Within r²SCAN+U+rVV10, CuSiO3 (P-1) is found to have a bulk modulus B0 of 89 GPa.
Within r²SCAN+rVV10, intermetallic NaZnBi (P6₃mc, #186) is found to have a shear modulus of 27 GPa and a Young's modulus E of 66 GPa.
Y2MgO4 (P-3m1) was studied in r²SCAN, where its crystal density equals 4.87 g/cm³ and its E_coh equals 6.58 eV/atom.
SnW2Se6 (P312) was studied in r²SCAN+rVV10, where its magnetic moment equals 0.00 μ_B/atom.
potassium cobalt nitride (K₂CoN) (I4/mcm, #140) was studied in r²SCAN, where its largest atomic magnetic moment equals 1.40 μ_B, its saturation magnetisation μ_0M_s equals 0.00 T and its energy gain of the FM state over the most stable alternative spin configuration equals -280 meV per magnetic atom.
Within r²SCAN, nickel germanide (NiGe₆) (I4/mmm, #139) is found to have a crystal density of 6.38 g/cm³, an energy relative to the most stable decomposition products of 286 meV per atom, an E_coh of 3.78 eV/atom and a total DOS at the Fermi energy of 0.33 per eV per atom.
Within r²SCAN, Zn₃AsON₃ (Cm, #8) is found to have a crystal density of 5.89 g/cm³, an energy relative to the most stable decomposition products of 23 meV per atom and an E_coh of 3.52 eV/atom.
Within r²SCAN, strontium iodide (SrI₂) (Fm3̄m, #225) is found to have a relative energy E_rel of the rutile-type polymorph of -34 meV per atom.
BaCu2O2 (I41/amd) (light: 405, lifetime: 1, gap: HSE06, bands: semilocal) was studied in a photovoltaic cell's simulation (drift-diffusion, with HSE06's gap and AMSET on r²SCAN's bands), where its power conversion efficiency under 405 nm laser illumination equals 52.2 %, its PV cell open circuit voltage under laser light (λ = 405 nm) equals 2.07 V, its Jsc/Pin (405 nm laser) equals 308 mA/W and its fill factor under 405 nm laser illumination equals 82 %.
Within r²SCAN, CaBi₂TeSe₃ (R3̄m, #166) is found to have a calculated bandgap energy of 0.73 eV.
Within the learned potential PET-MAD, at its own relaxed structure and not DFT's, titanium tantalum carbide (TiTaC) (P3m1, #156) is found to have a mean atomic volume of the MLFF-optimized structure of 13.45 A^3/atom, a formation energy from a machine learning potential at its own optimized geometries of -0.756 eV/atom and an energy relative to competing phases from a machine-learning potential at its own optimized geometries of -22 meV per atom.
Within HSE, BNO₄ (P2₁, #4) is found to have a calculated bandgap energy of 4.19 eV.